DFT results

1. C18H16 (No. 14): HSE06 computed E_g 4.21 eV